{"formula": "Cd2ZnTe2S", "sg": "Cmc21", "xc": "hybrid DFT (HSE06)", "calculated band gap [eV]": 1.94}
{"formula": "La7InAl7SbO24", "sg": "P1", "xc": "r²SCANh", "calculated band gap [eV]": 5.17}